DFT results

aqueous species As(C6H4O2)2(OH)2⁻, octahedral, singlet, ligand bound by 4 phenolic O; ligand, in any protonation state: catecholate by B3LYP-D4/C-PCM with 12 explicit outer waters -> mean As–O bond length to the ligand's phenol group 1.889 Å, average As–OH bond length 1.794 Å, number of hydrogen bonds accepted from the solute by outer-shell water molecules 2, H-bond count with outer waters (solute as acceptor) 6